{"compound": "vacuum-separated HfO2 (011) slab containing 7 cation planes and constructed from the antipolar orthorhombic structure (space group Pbca)", "system": "indexed on a 10.0 × 5.2 × 5.0 Å cell, bare", "method": "r2SCAN+rVV10", "remark": "not checked against measurements", "surface stress along the cell's 7.25 Å edge (positive if tensile) [N/m]": 5.75, "surface stress perpendicular to the cell's 7.25 Å edge (positive if tensile) [N/m]": -0.90, "magnitude of the shear surface stress along the cell's 7.25 Å edge [N/m]": 0.01}